Simulation summary

At the r²SCAN-D4//PBE0-D3(BJ) level, the gas-phase reaction Ag(acnac) → Ag + acnac (acnac: 4-methylamino-3-penten-2-onato) (remark: not checked against measurements) shows a bond-breaking enthalpy at 298 K of 209.6 kJ mol⁻¹.

According to scalar-relativistic CCSD(T), an isolated Li⁰–Mo⁰ atom pair (lowest state found, referenced to the free atoms) (remark: not checked against measurements; less sure, as one determinant describes the pair poorly) has an E_int at R = 1.6 Å of 3.058 eV, an E_int at R = 1.8 Å of 1.155 eV, an E_int at R = 2 Å of 0.046 eV, an E_int at R = 2.2 Å of -0.581 eV and an E_int at R = 2.4 Å of -0.895 eV.

At the DD-PBE0 level, oxygen vacancy (V_O) in a-InGaZnO4 (EF at CBM, ½O2 as reference state, 168-atom structure no. 2) (remark: a learned potential made the glass; not checked against measurements) shows a formation energy E^f[X^q] of the lowest-energy site, q = +2 of 3.12 eV and a formation energy E^f[X^q] of the lowest-energy site, q = 0 of 2.80 eV.

According to GGA-PBEsol, the band of the Si-H stretch of SiH2 bonded to C and Cl (2 modes per cell) at the reacting site after the step SiH2Cl2(g) → SiH2Cl* + Cl* (at the two atoms of one dimer (bare Si and bare C)) on H/Si(001)-(2×1) (fully covered apart from the reacting sites) (2.4 nm² surface cell) (remark: not checked against measurements; the product may have lower forms; rough, from few k-points) has a per-cell infrared absorption intensity summed over x and y in the surface plane of 440 km/mol.

At the r²SCAN+rVV10 level, the reaction [C5HF6O2]* + HfCl4 → Cl* + [C5HF6O2]HfCl3 at a full inhibitor layer of hexafluoroacetylacetone (enol) (bound by Hhfac + NH2* → C5HO2F6* + NH3; 1.7 per nm²) on amorphous Si3N4 with 4.3×10¹⁴ cm⁻² NH2 and 4.3×10¹⁴ cm⁻² NH (surface cell area 1.16 nm²) (remark: not checked against measurements; its edge-sharing tetrahedra may be unusually reactive; one patch of a glass that a learned potential made; the slab has a lower form) shows a saddle-point energy relative to the isolated reactants of 0.88 eV, an activation energy Ea referenced to the adsorbed state of 1.77 eV, a final-state energy with products adsorbed, relative to reactants at infinite separation of -0.90 eV and a ΔE_rxn (separated reactants → separated products) of -0.05 eV.

According to DLPNO-CCSD(T)/CBS//B3LYP-D4 plus ωB97M-V/SMD solvation, the aqueous-phase scission of the Si-O linkage by HF in the Si(CH3)(OH)2-OH cluster representing a low-κ SiCOH dielectric (microsolvated by 3 extra waters, 1 mol/L etchant, associative route) (remark: this method missed its lab check) has a Δ‡G at 25 °C (greatest increase from the reactants or any preceding local minimum) of 81.1 kJ mol⁻¹ and a log10(k_Eyring/s⁻¹) per bond at 25 °C with 1 mol/L etchant of -1.4.

At the rev-vdW-DF2//r²SCAN+rVV10 level, the reaction MoCl5 → MoCl4* + Cl* on clean Pt(111) surface (surface cell area 1.07 nm²) (remark: not checked against measurements; its electronic state is in doubt) shows a final-state energy with products adsorbed, relative to reactants at infinite separation of -2.58 eV.

At the CCSD(T) with measured sublimation enthalpies level, the reaction IrCl(CO)3(g) + 1/2 [AlI3]2(g) → Ir(s) + AlClI2(g) + 3 CO(g) + 1/2 I2(g) shows a reaction enthalpy at 298 K of 1.84 eV.

At the harmonic transition-state theory on rev-vdW-DF2 level, the elementary step CH3NH* → CH2NH* + H* at the Co/Si-terminated (100) surface of CoSi (remark: this method missed its lab check on barriers) shows a lg(k_fwd/s⁻¹) at 200 °C of 4.8, a lg(k_fwd/s⁻¹) at 300 °C of 6.2, a lg(k_fwd/s⁻¹) at 400 °C of 7.1 and a 300 °C reverse rate constant per site at unit coverages, log10(k/s⁻¹) of 8.5.

According to ωB97M(2)//PBE0-D3(BJ), the gas-phase reaction Ga(NH2) → Ga + NH2 (remark: not checked against measurements) has a bond-breaking enthalpy at 298 K of 364.8 kJ mol⁻¹.

At the harmonic transition-state theory on rev-vdW-DF2 level, the reaction Ru(EtCp)(dmpd)* → Ru(cyclo[C(CHCH3)CHCHCHCH])(dmpd)* + H* on Ru(0001) precovered with 1.3 (EtCp) per nm² (1.59 nm² cell, dmpd: 2,4-dimethylpentadienyl) (remark: this method missed its lab check on clean surfaces' barriers; may be too fast, as any rise to the separated fragments isn't counted) shows a lg(k_fwd/s⁻¹) at 200 °C of 9.5, a lg(k_fwd/s⁻¹) at 300 °C of 10.2 and a lg(k_fwd/s⁻¹) at 400 °C of 10.7.

At the ωB97M-V/SMD//B3LYP-D4 level, the splitting of the silicon–hydrogen bond of SiH(GeH3)F–H (a cluster mimicking SiGe) by solvent water (associative pathway in pure water, 3 extra explicit H2O) (remark: this method missed its lab check) shows an electronic energy of the reactant complex relative to the isolated reactants of -25.7 kJ mol⁻¹, an electronic energy change from the isolated reactants to the first TS (silicon–oxygen bond formation and 2 hydrogen transfers) of 18.7 kJ mol⁻¹, a relative electronic energy of the adduct intermediate (separated reactants set to zero) of 18.5 kJ mol⁻¹, a second-transition-state electronic energy ΔE measured from the isolated reactants (Si–H bond scission accompanied by H transfer) of 41.5 kJ mol⁻¹ and an electronic energy of the post-reaction complex with respect to the separated reactants of -88.0 kJ mol⁻¹.